First-principles data

DFT (LDA) gives Ag substituting for Cd in CdIn2O4 (I41/amd) (1 in 4) a calculated widest band gap in the vicinity of the Fermi level of 0.413 eV and a calculated HOMO-LUMO gap of 0.000 eV.
LAK gives LuClBr2 (C2/m, #12) (remark: doubtful: it includes the strain energy of another functional's geometry) a formation energy of -2.37 eV/atom.
HISS gives a (100)-oriented intermetallic V5W2Cr surface (I4/mmm, #139) (4.2 Å thin film) a calculated bandgap of 0.00 eV.
DFT-HSE06 gives As substituting for Si (site 1 of 3) in Ti4Si3Ge (P2/m) (16.7% As) a density of electronic states g(E) within roughly 0.4 eV on either side of the Fermi level of 0.379 states/eV per atom.
DFT-HSE06 predicts that a (10-10)-oriented intermetallic Sr2CaAg3 surface (P-3m1, #164) (9.3 Å thin film) (remark: doubtful: it includes the strain energy of another functional's geometry) has a surface energy σ of 0.56 J m⁻².
r2SCAN+D3(BJ)-ATM predicts that the (110) surface of Mg3Y2 (P4/mmm) (7.9 Å film) has a density of electronic states g(E) within roughly 0.2 eV on either side of the Fermi level of 1.000 states/eV per atom.
N12 predicts that a (101)-oriented intermetallic V8Sn surface (I4/mmm, #139) (8.6 Å thin film) has a work function Φ of 3.35 eV.
DFT-r2SCAN predicts that RaGaAs (P3m1) has an electron effective mass of 0.33 m_0.
DFT-PBEsol predicts that a (001)-oriented CuRb2Cl2Br2 surface (Cmce, #64) (3.6 Å thin film) has a CBM depth below vacuum of 4.93 eV.
DFT-HSE06 predicts that CaMgLaPt2 (F222) has a calculated bandgap of 0.00 eV.
r2SCAN+rVV10 gives a (11-20)-oriented potassium azide surface (R-3m, #166) (4.1 Å thin film) a CBM depth below vacuum of 0.75 eV.
r2SCAN+D3(BJ) predicts that P substituting for Se (site 1 of 7) in Hf4SnS3Se7 (P3m1) (14.3% P) has a lattice parameter a of 3.718 angstrom, a unit-cell parameter c of 30.05 angstrom, an average bond length at the dopant site (3 nearest neighbors) of 2.579 angstrom and a per-atom volume change ΔV/V0 of -2.224 %.
TM predicts that a (11-20)-oriented intermetallic RuIr3 surface (R-3m, #166) (8.1 Å thin film) has a work function Φ of 4.74 eV.
HISS+SOC predicts that a (11-20)-oriented SnPb2SeTe2 surface (P3m1, #156) (4.4 Å thin film) has a CBM depth below vacuum of 3.75 eV.
DFT (LDA) predicts that a neutral vacancy on the Te sublattice (V_Te) (site 2 of 3) in hafnium titanium telluride Hf2TiTe6 (P-3m1, #164) (36-atom host supercell) has a density of electronic states g(E) within roughly 0.4 eV on either side of the Fermi level of 0.462 states/eV per atom.
HSE03 gives a neutral vacancy on the Se sublattice (V_Se) (site 2 of 2) in GaY4TeSe2 (P2/m, #10) (32-atom host supercell) a density of electronic states g(E) within roughly 0.4 eV on either side of the Fermi level of 0.374 states/eV per atom.
DFT-PBEsol gives Ti5ZrBSb2 (Amm2, #38) a cell volume per atom of 16.9 Å^3/atom.
PET-OMat-S (machine-learned potential) gives the (101) surface of IrIn2 (I4/mcm) (4.3 Å film) a surface energy σ of 0.74 J m⁻².
DFT-r2SCAN predicts that the (100) facet of calcium zirconium oxide Ca2Zr3O8 (C2/m, #12) (15.7 Å thin film) has a CBM depth below vacuum of 0.42 eV.
sX-LDA predicts that the (100) facet of calcium aluminum telluride CaAl2Te4 (I422, #97) (4.0 Å thin film) has a calculated minimum vertical band gap of 2.443 eV.
DFT-HSE06 gives the copper germanide Cu4Ge (I4/m, #87) a bulk modulus B of 125 GPa.
LDA+U predicts that alpha-AgVO3 (C2/c) has a calculated bandgap of 1.95 eV.
HISS gives a (010)-oriented scandium(III) telluride surface (Immm, #71) (14.4 Å thin film) a calculated minimum vertical band gap of 1.388 eV.
DFT (LDA) gives a substitutional As impurity at the Te site (As_Te) in ordered Hg0.5Zn0.5S0.5Te0.5 (P6_3mc, #186) (1 in every 8 substituted) a calculated HOMO-LUMO gap of 0.000 eV.
DFT-HSE06 gives a (100)-oriented Ga2MgSiN4 surface (I-42m, #121) (11.4 Å thin film) a CBM depth below vacuum of 5.52 eV.
rVV10 predicts that ordered PbSnSe1.5Te0.5 (Amm2, #38) (remark: doubtful: the gap is so narrow that the bands may be inverted) has an electron effective mass of 0.16 m_0.
HSE12 predicts that Li10ZnAgCu2 (C2) has a calculated bandgap of 0.00 eV.
vdW-DF-C09 predicts that SnSiBi2Te6 (P31m) has an E_mix (ref. SnBiTe3 and SiBiTe3, both P-31m) of 5.925 meV/atom.
PET-OMat-S (machine-learned potential) gives a substitutional Be impurity at the Si site (Be_Si) in hafnium silicide Hf5Si3 (P6_3/mcm, #193) (1 in every 12 substituted) a substitutional energy of 1.77 eV.
HSE03 predicts that a (010)-oriented intermetallic NbRh surface (P2_1/m, #11) (11.4 Å thin film) has a work function Φ of 4.47 eV.
DFT-r2SCAN predicts that a (110)-oriented intermetallic TiPdZnAl surface (F-43m, #216) (6.5 Å thin film) has a mean nearest-neighbour distance of 2.585 angstrom, a distance between the top and bottom atomic planes of the slab of 5.163 angstrom and a minimum nearest-neighbour distance of 2.528 angstrom.
WC gives a substitutional Cl impurity at the O site (Cl_O) (site 1 of 4) in magnesium hafnium titanium oxide MgHfTi2O7 (C2, #5) (1 in every 21 substituted) a cell spin magnetic moment of 1 μB and a largest atomic spin magnetic moment of 0.689 μB.